First-principles data

interstitial H near the Al₂O₃/In-terminated InAs(001) interface, 1.0 Å into the InAs from interface 2, the lower cation-terminated (001) face of InAs against Al2O3, bonded to 1 O at charge +1, bonded to 1 In at charge -1; DFT-r2SCAN (remark: one site in one model; shallow levels aren't counted); stable charge across the gap of InAs 1 e